Formula & Symmetry & Case & Method & Density of states within about 0.2 eV of the Fermi energy [states/eV per atom] & Average Fermi velocity [10⁵ m/s] & Spin polarisation near the Fermi level [%] & Maximum spin magnetic moment on a single atom [Bohr magnetons] \\
\hline
MnFeZn2 & I4/mmm & at 3 GPa & vdW-DF & 0.655 & 4.006 & -44.37 & 3.062 \\